O₆Ru₂Sr [#162], +1.5% [11̄00]/[0001] shear strain / PET-OMAD-S (machine-learned potential) / E_strain: 0.365 meV atom⁻¹ / τ_shear: 0.593 GPa
Co₂NiTa [#123] / MACE-MPA-0 (machine-learned potential) / Hill shear modulus: 132.1 GPa / Young's modulus E in the Hill approximation: 337.7 GPa / elastic tensor component C11: 395.6 GPa / elastic tensor component C12: 166.8 GPa / elastic tensor component C13: 197.6 GPa / elastic tensor component C33: 367.1 GPa
ordered MgPbS₀.₅Se₁.₅ [#156], constrained to the Mg₂Cd₂SSe₃ lattice / PBEsol+D3(BJ) / calculated band gap E_g: 1.18 eV
Y3Co2Ga [P4/mmm] / HSE06 / DOS within ~0.2 eV of E_F: 0.405 states/eV per atom / spin polarization near the Fermi level: 2.97 % / maximum spin magnetic moment on a single atom: 1.702 μB
Mg4Rh3Ni [R-3m] / r²SCAN / average volume per atom: 14.5 Å³ per atom
ordered Mg₀.₅Zn₀.₅Se [#26] / PET-MAD-S 1.6 (machine-learned potential) (remark: without LO-TO splitting) / maximum zone-center phonon frequency (no LO-TO splitting): 297 cm-1
β-dimagnesium silicide, -1.2% axial strain in the [001] direction / PET-OMAD-S (machine-learned potential) / E_strain: 0.955 meV atom⁻¹ / stress along the uniaxial loading direction (positive for tension): -1.207 GPa
AgCsMgTe₂ [#119], +1.5% axial strain in the [100] direction / v2-sregTM / calculated minimum vertical band gap: 1.884 eV
BaBiAsO6 [P312] / PBEsol / elastic tensor component C33: 107.6 GPa / elastic tensor component C44: 33.59 GPa / polycrystalline Poisson's ratio ν (Hill average): 0.316 / longitudinal sound velocity v_l (polycrystalline): 4.795 km s⁻¹ / polycrystalline shear wave velocity: 2.487 km s⁻¹ / θ_D^el: 333.1 K
CoNiPt₂ [#10], +2.4% biaxial strain parallel to (001) / HSE06 / average volume per atom: 14.2 Å³ per atom
BrClH₂K₄ [#10], at 6 GPa / HSE06 / average volume per atom: 22.5 Å³ per atom
Cl₂HfI₄K₂ [#12] / GW (G0W0 from PBEsol) / calculated band gap E_g: 4.06 eV
zinc-blende beryllium selenide, +1.6% biaxial strain parallel to (110) / r²SCAN / average volume per atom: 17.7 Å³ per atom
ordered Sn₀.₂₅Ge₀.₇₅Se₀.₇₅Te₀.₂₅ [#6], -2.4% biaxial strain parallel to (001) / r²SCAN+rVV10 (remark: without LO-TO splitting) / maximum zone-center phonon frequency (no LO-TO splitting): 224 cm-1
AsKS₂ [#164] / BEEF-vdW / m_e*: 0.23 m_e
HfMgPdZr [#99] / PET-OMat-S (machine-learned potential) / Hill shear modulus: 35.26 GPa / Young's modulus E in the Hill approximation: 91.84 GPa / elastic tensor component C11: 135.4 GPa / elastic tensor component C12: 58.16 GPa / elastic tensor component C13: 67.64 GPa / elastic tensor component C33: 74.98 GPa